Sc5S6 [C2/m]
functional: PBEsol
net spin moment: 0.00 μ_B/atom

PbTe3 [No. 123], Si interstitial defect (Si_i)
functional: r2SCAN+rVV10
Si binding energy (one added atom): -0.38 eV
lattice volume expansion due to a single silicon interstitial: 98.9 Å³
change in total cell magnetisation on addition of one silicon atom: 0.00 Bohr magnetons

LaSbTe(001) slab [No. 129]
functional: r2SCAN
non-dissociative NH3 adsorption energy with the r2SCAN functional: -0.88 eV

iron trialuminide (FeAl3) [No. 136], (112) facet, no spin
functional: r2SCAN
remark: may be polar
γ_surf: 1.98 J/m^2

Al2VO5 [No. 63], neutral Al monovacancy (v_Al)
functional: r2SCAN
vacancy-induced change in total magnetic moment: -3 Bohr magnetons

Hf15WO32(010) slab [No. 1]
functional: r2SCAN
remark: may be polar
γ_surf: 1.76 J/m^2

tetraphosphorus heptoxide (P4O7) [No. 14], (10-2) facet
functional: r2SCAN+rVV10
γ_surf: 0.17 J/m^2

HgZn2Te3(101) slab [No. 9]
functional: r2SCAN+rVV10
γ_surf: 0.37 J/m^2

ordered RhSn0.5Ge0.5 [No. 14]
functional: r2SCAN
formation enthalpy: -0.55 eV atom⁻¹

Ag3AsSe4 [No. 31]
functional: r2SCAN+rVV10
formation enthalpy: -0.08 eV atom⁻¹

MgGa2Te4 [No. 164]
functional: r2SCAN+rVV10
calculated smallest direct band-gap energy E_g,dir: 0.29 eV

K3AsSe3 [No. 198]
functional: r2SCAN
formation enthalpy: -1.08 eV atom⁻¹